Simulation summary

crystal	space group	method	mean distance from Si to its 6 nearest neighbours [Å]
SnSiGe₂O₈	P1̄	PBE	1.834